zinc-blende InAs [F-43m], S on As's site, charge +1; HSE06; S–In interatomic distance (4 closest In neighbours): 2.68 Å; force constant k of the S–In stretch (4 nearest In atoms): 2.0 eV/Å²
c-In2O3, S dopant on an O site, neutral; PBEsol; d_NN(S–In): 2.35 Å; radial force constant of the shortest S–In pair: 10.3 eV/Å²; d(S–In) for the 2nd closest In atom: 2.42 Å; bond-stretching force constant between sulfur and its 2nd closest indium atom: 7.8 eV/Å²; 3rd shortest S–In interatomic distance: 2.43 Å; k_stretch(S–In) for the 3rd nearest In: 7.3 eV/Å²